According to r2SCAN, CsCuI2 [I-42d] has a formation energy per atom of -0.95 eV per atom.

At the r2SCAN level, LiSmS₂ [P6₃mc] shows a formation energy per atom of -2.05 eV per atom.

According to r2SCAN+rVV10, GaSeBr [Pmn2₁] has a formation energy per atom of -0.83 eV per atom.

At the r2SCAN level, Sc₂AlSi₂ [Immm] shows a formation energy per atom of -0.73 eV per atom.

According to r2SCAN, Cs₂CdGeI₆ [R3m] has a formation energy per atom of -1.02 eV per atom.

At the r2SCAN level, SrB₂C₄ [Cmcm] shows a formation energy per atom of -0.30 eV per atom.

According to r2SCAN, TaCoB₂ [Pnma] has a formation energy per atom of -0.61 eV per atom.

At the r2SCAN level, Cs₂TlTaS₄ [Cmc2₁] shows a formation energy per atom of -1.27 eV per atom.

At the r2SCAN level, CaLuAlO₄ [P4/nmm] shows a formation energy per atom of -3.47 eV per atom.

At the r2SCAN+U level, FeTiO3 [P1] shows a formation energy per atom of -2.55 eV per atom. As measured, FeTiO3 (R-3) has a formation enthalpy of -295.55 kcal/mol (298 K).

According to r2SCAN+U, MnAs2O4 [I-4] has a formation energy per atom of -1.51 eV per atom.

At the PBE level, Na₃Mn₂GeP [P4mm] shows a formation energy per atom of -0.09 eV per atom.

At the r2SCAN level, EuAuAs [P6₃/mmc] shows a formation energy per atom of -1.06 eV per atom.

At the r2SCAN+D4 level, PSI₃ [P2₁/m] shows a formation energy per atom of -0.07 eV per atom.

At the r2SCAN level, Sr₃Pt₁₇Au₅ [R-3m] shows a formation energy per atom of -0.37 eV per atom.

At the r2SCAN level, Nb₄Co₁₇Be₈Si₁₁ [R3m] shows a formation energy per atom of -0.47 eV per atom.